Simulation summary

interfacial N dangling bond backed by three Ga, with F added, in SiO2 on the polar faces of Al0.25Ga0.75N, 1.1 Å deep in Al0.25Ga0.75N, interface 2, N-face (000-1) Al0.25Ga0.75N/SiO2 / HSE06 (remark: one site in one model; this method missed its lab check) / isotropic HFCC (17O) of the atom with the largest spin population, charge state +1 -47.8 MHz
O interstitial near the SiO2/Si3N4 interface, distance to interface 2 = 1.5 Å, in a-Si3N4, CN(Si) = 3 at q = +2, CN(Si) = 2 at q = -2 / HSE06 (remark: one site in one model; the defect moves or rebonds away from this site; its depth differs with its charge; this method missed its lab check) / isotropic HFCC (17O) of the atom with the largest spin population, charge state -1 -37.0 MHz
H added to a Si vacancy near the interface of amorphous SiO2 on amorphous InGaZnO4, 1.8 angstroms inside the SiO2 (amorphous) from interface 1 / HSE06 (remark: one site in one model; the passivant doesn't stay bonded at the defect; its depth differs with its charge; this method missed its lab check) / isotropic HFCC (17O) of the atom with the largest spin population, charge state +3 -40.7 MHz
silicon substituting for hafnium near the interface of amorphous HfO2 on amorphous In3GaZn2O8, distance to interface 1 = 2.5 Å, in a-HfO2, O coordination number 8 / HSE06 (remark: one site in one model; this method missed its lab check) / isotropic HFCC (17O) of the atom with the largest spin population, charge state +3 -42.7 MHz
Zn vacancy with added H near the interface of amorphous Al2O3 on ZnO(11-20), depth in ZnO = 2.3 Å, relative to interface 1 / HSE06 (remark: one site in one model; this method missed its lab check) / isotropic HFCC (17O) of the atom with the largest spin population, charge state 0 -64.7 MHz
an O vacancy with added 2 F near the interface of monoclinic HfO2(001) on amorphous SiO2, 0.6 Å into the amorphous SiO2 from interface 1 / HSE06 (remark: one site in one model; this method missed its lab check) / isotropic HFCC (17O) of the atom with the largest spin population, charge state +1 -66.1 MHz
interstitial O near the interface of monoclinic ZrO2(001) on amorphous SiO2, 2.4 Å into the monoclinic ZrO2 from interface 1, bonded to 1 O at charge +2, bonded to 1 Si + 1 Zr at charge -2 / HSE06 (remark: one site in one model; the defect moves or rebonds away from this site; this method missed its lab check) / isotropic HFCC (17O) of the atom with the largest spin population, charge state +1 -42.3 MHz
gallium substituting for hafnium near the interface of amorphous HfO2 on amorphous InGa3Zn2O8, distance to interface 2 = 5.8 Å, in a-HfO2, O coordination number 7 / HSE06 (remark: one site in one model; this method missed its lab check) / isotropic HFCC (17O) of the atom with the largest spin population, charge state 0 -45.9 MHz
interstitial O near the interface of Al2SiO5 on GaN(0001), 4.6 Å into the amorphous Al2SiO5 from interface 2, the N face, (000-1), of GaN against Al2SiO5, bonded to 2 Al + 1 O at charge 0, bonded to 2 Al at charge -2 / HSE06 (remark: one site in one model; its depth differs with its charge; this method missed its lab check) / isotropic HFCC (17O) of the atom with the largest spin population, charge state -1 -49.7 MHz